Simulation summary

ωB97X-D3(BJ) gives gas-phase ligand exchange between RhHCl2 and SiH4 to form RhH2Cl and SiH3Cl a r(Rh–H) for the bond formed in the first product of 1.50 Å, a Mayer bond order of the new Rh-H bond in the first product of 0.96, a q_Hirshfeld(Rh) in product 1 of 0.34 e, a Si-Cl distance (new bond, second product) of 2.05 Å, a Mayer's bond order for the new silicon-chlorine bond in the second-listed product of 1.13 and a charge on the silicon centre in the second product by Hirshfeld partitioning of 0.34 e. ωB97X-D3(BJ) gives the gas-phase abstraction reaction of Cl atoms with RhH(CO)4 to give Rh(CO)4 and HCl a first reactant's reacting Rh–H bond length of 1.58 Å, a Rh–H Mayer bond order in the first reactant (reacting bond) of 0.78 and a Hirshfeld charge of Rh in the first reactant of 0.16 e.